DFT results

## C₆H₁₀ClNO in #15
r²SCAN+rVV10 results
electric field gradient Vzz at O: -14.0 ×10²¹ V/m²
oxygen electric field gradient (EFG) asymmetry parameter: 0.46
O quadrupolar coupling constant CQ (absolute value): 8.69 MHz
O NQR frequency ν_NQR (highest line): 2.51 MHz
electric field gradient Vzz at N: -6.46 ×10²¹ V/m²
nitrogen electric field gradient (EFG) asymmetry parameter: 0.53

## Ta₄NiAl in #124
r2SCAN results
electric field gradient Vzz at Ta: 8.51 ×10²¹ V/m²
tantalum electric field gradient (EFG) asymmetry parameter: 0.06
Ta quadrupolar coupling constant CQ (absolute value): 652 MHz
Ta NQR frequency ν_NQR (highest line): 140 MHz
electric field gradient Vzz at Ni: 7.34 ×10²¹ V/m²
nickel electric field gradient (EFG) asymmetry parameter: 0.00